According to DFT-LDA, AsPSe3 in #12 (remark: doubtful: it includes the strain energy of another functional's geometry) has an alloy formation enthalpy from the C2/m parent compounds P2Se3 and As2Se3 of -0.417 meV atom⁻¹.

At the MACE-MPA-0 (machine-learned potential) level, Zr_Ni^{0} in Zr2NiS4 in #8 (35-atom supercell, referenced to the pure elements) shows a formation enthalpy of -0.24 eV.

According to r²SCAN, the MgRuO4(0 0 1) surface in #13 (7.6-Å-thick slab) has a surface energy of 1.15 J/m2.

According to r²SCAN-L, BiCrF6 in #148 has a largest atomic spin magnetic moment of 2.770 μ_B.

According to r²SCAN+rVV10, Hf4Mn in #87 has a formation energy of 0.00 eV per atom.

According to r²SCAN+D3(BJ)-ATM, Pd3Ag4 in #71 has a D(E) averaged from about 0.2 eV below to about 0.2 eV above EF of 0.324 states/eV per atom.

According to r²SCAN, Cr3Rh4 in #139 has a formation energy of 0.10 eV per atom.

At the PET-OMAD-S (machine-learned potential) level, Kr_i^{0} in Sc6In2N in #225 (36-atom supercell, referenced to the pure elements) shows a formation enthalpy of 5.85 eV.

According to r²SCAN, In_V in NbVO5 in #62 (sublattice concentration 1/4) (remark: doubtful: the moment doesn't fit the electron count, so bands are partly filled on this k-mesh) has a net spin magnetisation per cell of 1.5 μ_B and a largest atomic spin magnetic moment of 0.564 μ_B.

According to r²SCAN+D4+SOC, V_Te^{0} (site 2 of 3) in Zn8S5Te3 in #8 (32-atom supercell, referenced to the pure elements) (remark: doubtful: it includes the strain energy of another functional's geometry) has a formation enthalpy of 3.06 eV.

At the SevenNet-l3i5 (machine-learned potential) level, MgNi4Ga3 in #166 shows a polycrystalline shear modulus in the Voigt-Reuss-Hill approximation of 18.16 GPa, a Hill-averaged Young's modulus of 52.18 GPa, an elastic stiffness coefficient c11 of 191.1 GPa, an elastic stiffness coefficient c12 of 121.6 GPa, an elastic stiffness coefficient c13 of 101.1 GPa and an elastic stiffness coefficient c33 of 204.7 GPa.

According to r²SCAN, Sr2Zn4In3Ge in #21 has a cell length a of 6.342 angstrom, a cell parameter along the b axis of 6.413 angstrom and a c-axis lattice parameter of 11.38 angstrom.